Within DFT (r2SCAN), LaP$_{3}$ in C2/m, monoclinic is found to have an energy of formation of -0.85 eV per atom.
Within DFT (PBEsol), NaCuH$_{3}$ in Pm-3m, cubic is found to have a logarithmic mean energy of the phonons that couple of 85.7 meV, a London penetration depth without defects of 39 nm, a coherence length without defects of 294 nm, a spread of the superconducting gap over the Fermi surface of 21 % and a product of λ and the phonons' mean square energy of 4631 meV².